compound  symmetry  system  method  surface energy γ [J/m^2]
BaHfAs2  R-3m  (11-20) surface, 10.0 Å film  DFT (PBEsol)  0.91